First-principles data

r²SCAN+rVV10 run on wurtzite Al0.75Sc0.25N with Y on 8.33% of the cation sites, (0001) film at -3% biaxial strain, one quasi-random Al32Sc12Y4N48 cell, single domain (remark: not checked against measurements) finished: piezoelectric coefficient e33 = 1.62 C/m2, piezoelectric coefficient e31 = -0.80 C/m2, piezoelectric coefficient e15 = -0.55 C/m2, e31,f piezoelectric coefficient of a substrate-clamped film = -1.57 C/m2
DFT (r2SCAN) run on polar orthorhombic (Pca21) ZrO2 with Lu on 6.25% of the cation sites and compensating vacancies on 1.56% of the O sites, (001) film at 0% biaxial strain, one quasi-random Zr30Lu2O63 cell, single domain, axis 1 the long one and 3 along the polarization as counted from fluorite (remark: not checked against measurements) finished: piezoelectric coefficient e33 = -1.24 C/m2, piezoelectric coefficient e31 = -1.50 C/m2, piezoelectric coefficient e32 = -1.67 C/m2, piezoelectric coefficient e15 = -0.23 C/m2, piezoelectric coefficient e24 = 0.71 C/m2